Simulation summary

monoclinic BaN2 in C2/c; PBE+D3; DOS near EF (about ±0.2 eV): 0.484 states/eV per atom
monoclinic GeN2Zn in P21/c, +2% strain along the [100] axis, no transverse cell relaxation; GGA-PBE; orientationally averaged effective hole mass (harmonic average): 0.542 m₀; E_strained − E_unstrained: 3.212 meV atom⁻¹; axial stress under uniaxial loading (tensile positive): 4.313 GPa
rhombohedral Cl2GeLa2 in R-3m; MACE-MPA-0+D3(BJ) (machine-learned potential); frequency of the lowest Γ-point optical mode (negative values denote imaginary frequencies): 67.20 cm^-1
2H delafossite CuInO2; r2SCANh; calculated electronic band gap: 1.28 eV
tetragonal Al2As2GaP in I-4m2, ε_biax = +1% in the (001) plane; GW (G0W0 from PBE); calculated minimum direct energy gap: 1.949 eV
cubic Al2Ni in Fm-3m; GGA-PBEsol (remark: without LO-TO splitting); top zone-centre optical mode: 317 cm^-1
ZrO2 in Pca21, +2% biaxial strain in the (001) plane, other dimensions held; rigid-ion Morse (force field); E_strained − E_unstrained: 19.21 meV atom⁻¹; half-trace of the in-plane stress tensor (compression negative): 12.76 GPa
InGa3O6 in Cm, -3% uniaxial strain along [100]; GGA-PBE (remark: doubtful); orientationally averaged effective hole mass (harmonic average): 3.073 m₀
Ni3SnBi in P-6m2; GGA-PBE; mass density: 10.01 g/cm3; average nearest-neighbor distance ⟨dNN⟩: 2.523 angstrom; cell length a: 4.313 angstrom; cell parameter along the c axis: 5.187 angstrom; average distance from the Sn site to its 8 nearest neighbors: 2.742 angstrom
hexagonal CoCu6Pt in P-6m2, ε_biax = +1.5% in the (0001) plane; GGA-PBE; atomic volume: 12.7 A^3/atom
orthorhombic Ge2Se3Sn in Immm; GGA-PBEsol; formation energy: -0.30 eV atom⁻¹
orthorhombic BaI2 in Pnma; HSE06@PBE; calculated electronic band gap: 4.11 eV
NaCl-type PSn; r²SCAN; atomic volume: 21.4 A^3/atom
monoclinic O6PtSeSr2 in C2/m; r²SCAN; calculated electronic band gap: 2.42 eV
trigonal CGeSi4 in P3m1; optB88-vdW; DOS near EF (about ±0.2 eV): 0.084 states/eV per atom
Y4MgZnS8 in F-43m, at 0.5 GPa; HSE06@PBE; calculated minimum direct energy gap: 2.203 eV